Task: estimate the HSE06 ΔSCF on r2SCAN+rVV10 geometries result for an S atom (in Cl3HSW; bonded to H and W) of the adsorbed product of the step O-WCl4* + H2S → O-WCl3(SH)* + HCl (earlier: WCl5 binds at O-H and loses Cl as HCl) on α-cristobalite SiO2(101) surface with 4.9 single silanol groups per nm² (at a coverage of 0.61/nm²) (remark: its lab check passed, but had no case like this; the product may have lower forms).
Answer: S 2p3/2 binding energy (referenced to the vacuum level of the adsorbate-free surface, calibrated to one measured line) 169.21 eV